DFT results

| compound | symmetry | system | theory | result |
|---|---|---|---|---|
| orthorhombic BaAg2AlSe4 | I222 | - | SCAN+rVV10 | DOS within ~0.4 eV of EF 0.304 states/eV per atom |
| orthorhombic LiEuPSe4 | Ama2 | substitutional As on the P site, doped with 25% arsenic | PBEsol+SOC | DOS within ~0.4 eV of EF 0.924 states/eV per atom; total spin magnetic moment of the cell 27.12 Bohr magnetons; largest on-site spin moment 6.497 Bohr magnetons; max. abs. orbital moment on a single atom 0.411 Bohr magnetons |
| hexagonal W2Ru3Ir3 | P-6m2 | - | DFT (LDA) | DOS within ~0.4 eV of EF 0.595 states/eV per atom |
| tetragonal TiMo7 | P4/mmm | neutral Mo monovacancy (site 3 of 4), 32-atom simulation cell | DFT-PBEsol | DOS within ~0.4 eV of EF 0.711 states/eV per atom |
| hexagonal Zr5Sb3Se | P63/mcm | substitutional P on the Sb site, substituted fraction x = 1/12 | DFT-PBEsol | DOS within ~0.4 eV of EF 0.579 states/eV per atom |
| trigonal WCoGe | P31m | substitutional As on the Ge site (9-fold site), substituted fraction x = 1/9 | DFT-PBEsol | DOS within ~0.4 eV of EF 1.077 states/eV per atom; total spin magnetic moment of the cell 0.000 Bohr magnetons; largest on-site spin moment 0.000 Bohr magnetons |
| LaPdMnGe2 | I-4m2 | neutral Pd-on-La antisite, 25-atom cell | BEEF-vdW | DOS within ~0.4 eV of EF 0.564 states/eV per atom; electron spin polarization in an energy window around EF 3.20 %; total spin magnetic moment of the cell 18.15 Bohr magnetons; largest on-site spin moment 3.553 Bohr magnetons |
| monoclinic Y6SbTe3S2 | C2/m | neutral Te monovacancy (site 1 of 2), 36-atom simulation cell | DFT-PBEsol | DOS within ~0.4 eV of EF 0.450 states/eV per atom |
| orthorhombic SrMgCu10 | Pmmm | - | DFT-PBEsol | DOS within ~0.4 eV of EF 0.334 states/eV per atom |
| tetragonal La2Ir4AlSn3 | P-4m2 | neutral La monovacancy, 30-atom simulation cell | DFT-HSE06 | DOS within ~0.4 eV of EF 0.483 states/eV per atom |
| BaHg2 | Imma | neutral Hg vacancy, 24-atom cell | HSE03 | DOS within ~0.4 eV of EF 0.695 states/eV per atom |
| monoclinic Ga2AlN2As | Pm | neutral As on the Ga site (site 1 of 4), 24-atom simulation cell | r2SCAN+D3(BJ)-ATM+SOC | DOS within ~0.4 eV of EF 0.057 states/eV per atom |